DFT results

## Au₂CaSr₂ [No. 127], Cd dopant on a Ca site (Cd_Ca), 1/6 substitution
r²SCAN+SOC results
remark: doubtful: it includes the strain energy of another functional's geometry
energy of substitution: 0.01 eV

## PdNiGe [P4/nmm], Mn substituting for Ge, 1 in 8
MS-B86bl results
DOS near EF (about ±0.4 eV): 0.276 states/eV per atom
spin polarization ratio near the Fermi energy: 9.13 %
total spin moment ms of the cell: 4.977 μ_B
highest spin moment of any atom: 4.011 μ_B

## BeTe₄Zn₃ [No. 121], (100)-oriented surface, 14.9 Å slab
DFT (r2SCAN) results
surface energy γ: 0.90 J/m²

## IrCu2 [P-3m1], (0001) surface, 18.8 Å film
DFT (r2SCAN) results
vacuum work function: 5.19 eV

## WIrRh [P21/m], (010) surface, 8.7 Å film
DFT (r2SCAN) results
DOS near EF (about ±0.2 eV): 1.037 states/eV per atom

## AlPSZn, slab model of the (112̄0) surface, roughly 13 angstroms thick, using the ordered phase's crystallographic axes, outermost phosphorus atoms replaced by arsenic
DFT-LDA results
calculated Eg (direct): 1.971 eV

## Al₂GaP₂Sb [No. 119], (100)-oriented surface, 6.0 Å slab
HLE16 results
VBM depth below vacuum: 5.75 eV

## InPu [No. 123]
DFT (PBEsol) results
unit cell dimension a: 3.115 Å
c-axis lattice parameter: 4.916 Å
ρ: 12.49 g/cc
average nearest-neighbor distance: 3.115 Å
minimum distance between any two atoms: 3.115 Å